* NaCl-type BaTe: r²SCAN+rVV10 density ρ 5.10 g/cc, energy relative to competing phases -314 meV/atom, cohesive energy 4.48 eV/atom [measured: density = 5.13 g/cm³ (298 K), cohesive energy = 707 kJ/mol (heats of formation)]
* CuPt-ordered GaAs0.5P0.5: r²SCAN+rVV10 density ρ 4.79 g/cc, cohesive energy 3.64 eV/atom
* KRuO4 (I4_1/a): r²SCAN density ρ 3.37 g/cc, cohesive energy 4.31 eV/atom [measured: density = 3.32 g/cm³]
* Ti3Ni3BeSi2 (P-62m): r²SCAN density ρ 5.69 g/cc, energy relative to competing phases 33 meV/atom, cohesive energy 5.26 eV/atom, density of states at the Fermi level 0.72 per eV per atom
* Lu3Hf4Nb3O20 (P-1): r²SCANh density ρ 8.71 g/cc, energy relative to competing phases 17 meV/atom
* K2CoBr4 (P2_1/m): r²SCAN+U density ρ 3.22 g/cc, energy relative to competing phases -17 meV/atom
* NaSiBO4 (P6_3): r²SCAN density ρ 2.93 g/cc, energy relative to competing phases 23 meV/atom, cohesive energy 6.03 eV/atom
* Ag5Mg2F7 (Cmmm): r²SCAN density ρ 6.06 g/cc, energy relative to competing phases 106 meV/atom, cohesive energy 3.78 eV/atom, density of states at the Fermi level 0.05 per eV per atom
* K2NaAlAs2O6 (P-3m1): r²SCAN density ρ 3.78 g/cc, cohesive energy 4.39 eV/atom
* Rb2Fe2O5 (C2/m): r²SCAN+U density ρ 4.46 g/cc, energy relative to competing phases 119 meV/atom
* Tl2HgSnSe4 (I-42m): r²SCAN+rVV10 density ρ 7.76 g/cc, cohesive energy 2.90 eV/atom [measured: density = 7.7871 g/cm³ (tetragonal, X-ray density)]
* KCuF4 (P-62m): r²SCAN density ρ 3.46 g/cc, cohesive energy 3.57 eV/atom
* Ba3BeZr6Cl18 (R-3c): r²SCAN+rVV10 density ρ 3.77 g/cc, energy relative to competing phases -4 meV/atom, cohesive energy 4.80 eV/atom
* Pb2AlTaO6 (Fm-3m): r²SCAN density ρ 9.88 g/cc, energy relative to competing phases 45 meV/atom, cohesive energy 5.85 eV/atom
* La2TeI2 (P-3m1): GGA-PBE density ρ 5.15 g/cc, energy relative to competing phases -29 meV/atom, cohesive energy 4.23 eV/atom, density of states at the Fermi level 0.57 per eV per atom
* CsK2Ag3P2 (R-3m): r²SCAN density ρ 4.47 g/cc, energy relative to competing phases -20 meV/atom, cohesive energy 2.65 eV/atom
* AlCr3O6 (R3): r²SCAN+U density ρ 4.92 g/cc, energy relative to competing phases 10 meV/atom
* Sm3Bi5 (I4/mmm): r²SCAN density ρ 9.73 g/cc, energy relative to competing phases 114 meV/atom, density of states at the Fermi level 0.49 per eV per atom
* TbFeSi2 (Cmcm), without spin polarization: GGA-PBE density ρ 6.76 g/cc, density of states at the Fermi level 0.97 per eV per atom
* Pt3Ga (P6_3/m): r²SCAN density ρ 18.07 g/cc, energy relative to competing phases 75 meV/atom, cohesive energy 5.37 eV/atom, density of states at the Fermi level 0.77 per eV per atom
* UCoB4 (Pbam): r²SCAN density ρ 9.76 g/cc, energy relative to competing phases -27 meV/atom, cohesive energy 6.34 eV/atom, density of states at the Fermi level 0.36 per eV per atom
* Sr (Fm-3m), no spin: r²SCAN+D3 density ρ 2.62 g/cc, density of states at the Fermi level 1.51 per eV per atom [measured: Sr (α (fcc), Fm-3m): density = 2.6 g/cm³]
* Li3Cu3V2O8 (Pm): r²SCAN density ρ 4.18 g/cc, energy relative to competing phases 24 meV/atom, cohesive energy 4.98 eV/atom
* Ca3Y4Te9 (R-3m): r²SCAN density ρ 4.86 g/cc, energy relative to competing phases 46 meV/atom, cohesive energy 4.43 eV/atom